Calculated properties

wurtzite AlN, complex of a C-for-N substitution and a Si-for-Al substitution, charge 0, atom: Al with 3 N at 1.90 to 1.91 Å and 1 C at 1.93 Å, 1.9 Å from the defect
functional: r2SCAN ΔSCF
remark: such values missed their lab check, which had only other elements
Al 2p core-level shift (CLS) referenced to the ideal bulk crystal: -0.61 eV
initial-state Al 2p binding-energy shift with respect to the pristine crystal: -0.49 eV
final-state term of the Al 2p CLS (referenced to the defect-free bulk): -0.12 eV

non-crystalline Si<sub>2</sub>N<sub>2</sub>O, reaction Si-N + NH3 → Si-NH2 + H-N of one molecule with one Si-N bond, one typical bond, r = 1.75 Å, θ(Si–N–Si) = 90°/151° to it, nearest neighbors of attacked Si: 4 N, of leaving N: 3 Si
functional: rev-vdW-DF2 on r2SCAN+rVV10 geometries
remark: barely checked against measurements; a learned potential made the glass; other bonds change too; probably about 0.2 eV too low, to judge by coupled cluster on molecules; the highest of 2 saddles; includes the molecule's move from another atom, where it may react more easily; leaves out any barrier to the bond's final parting
E<sub>act</sub> with respect to the molecule's most favorable state next to the bond: 2.30 eV

C<sub>2</sub>H<sub>4</sub>(ads) → CH<sub>2</sub>CH(ads) + H(ads) on tetragonal MoSi<sub>2</sub>(110) (Mo/Si termination)
functional: r2SCAN+rVV10//rev-vdW-DF2
remark: the same calculation in rev-vdW-DF2 missed its lab check
E<sub>TS</sub> − E<sub>IS</sub>, with the adsorbed reactant as initial state: 0.66 eV
apparent activation barrier, referenced to the gas-phase reactant: -0.78 eV

La/Ta co-substituted ZrO<sub>2</sub> (monoclinic, P21/c) with cation fractions of 6.25% and 6.25%, respectively, ε<sub>xx</sub> = ε<sub>yy</sub> = -2% referred to the polar phase's (001) plane, this phase's own lowest-energy orientation, one SQS realization, Zr<sub>28</sub>La<sub>2</sub>Ta<sub>2</sub>O<sub>64</sub>
functional: DFT-LDA
remark: not checked against measurements
smallest pseudocubic lattice constant: 4.951 Å
intermediate pseudocubic lattice parameter: 5.125 Å
longest pseudocubic lattice constant: 5.328 Å

Al in Fm-3m, Ir on Al's site at the coherent twin boundary on (111)
functional: r2SCAN (VASP)
remark: this method missed its lab check
Δγ per 1% of sites (dilute random solution estimate): 7.4 mJ/m²

the reaction Ru(EtCp)(dmpd)* → Ru(dmpd)* + (EtCp)* on Ru(0001) precovered with 0.6 (EtCp) per nm², 1.59 nm² cell, dmpd: 2,4-dimethylpentadienyl
functional: RPBE//rev-vdW-DF2
remark: DFT didn't follow the whole path; the saddle is mainly another motion than the bond's breaking; the clean surface's value is doubtful
ΔΔE_TS (covered − clean, each vs. gas phase): 0.48 eV

fluorinated β-Ga2O3(010), with 2.9 terminal F and 8.7 bridging F per nm², band of the antisymmetric Ga-F stretch of F bonded to two Ga (mixed with the skeletal bend at Ga bonded to two F and three O; 4 modes per cell), cell covering 1.4 square nanometres
functional: r2SCAN+rVV10
remark: such values missed their lab check in r2SCAN+rVV10; noisy force constants
harmonic freq. (intensity-weighted avg.): 549 cm^-1

the aqueous cleavage of the Nb-N bond of NbO(OH)2-NHNbO(OH)2 (a cluster model of the oxidised surface of a nitride of Nb) by HF, 3 further explicit waters, etchant at 1 mol/L, a path on which the metal first binds the new group
functional: ωB97M-V/SMD//B3LYP-D4
remark: this method missed its lab check; includes the metal's uptake of water; the metal may hold too few waters; forms with a further bridge, which can be much lower, were left out
ΔE<sub>el</sub>(separated reactants → reactant complex): -121.6 kJ mol⁻¹
ΔE<sub>el</sub> of the intermediate vs. separated reactants (scissile bond intact, new non-aqua ligand on the metal): -183.8 kJ mol⁻¹
electronic energy of TS2 (Nb-N bond cleavage and H transfer) relative to the separated reactants: -132.8 kJ mol⁻¹
product complex (PC) electronic energy relative to infinitely separated reactants: -211.5 kJ mol⁻¹